Calculated properties

Compound	System	Method	Remark	Result
TiN/o-Hf0.5Zr0.5O2/TiN stack in short circuit ((001)-oriented Pca2_1 film, N-terminated (111) electrodes)	8 cation planes thick, ordered alloy, rock-salt TiN strained to fit the film, abrupt single-domain model, polarization counted from cubic fluorite, with 1/2 H added for each outermost cation at its top interface, polarized away from the top interface	PBEsol with a finer k-mesh on r²SCAN+rVV10 geometries	not checked against measurements; an electrode reconstructed; an electrode reconstructed in the reference capacitor; includes any change in the interface's reconstruction	ΔE relative to the stoichiometric interface, H2 reference at 0 K, uncorrected -1.33 eV per H added
bare Si0.5Ge0.5(100) in the p(2×2) buckled-dimer reconstruction	Cl atom (in Cl3Ti; bonded to Ti, and to Si of the surface; one of 2 alike) of reacted TiCl4 (split into Cl3Ti (on Ge and Si) and Cl (on Si)), coverage 0.82 per nm²	HSE06 ΔSCF on r²SCAN+rVV10 geometries	its lab check passed, but had no case like this; one random arrangement of the alloy; other products may be lower	Cl 2p3/2 BE (vs. E_vac of the adsorbate-free surface, one-point calibration to experiment) 204.60 eV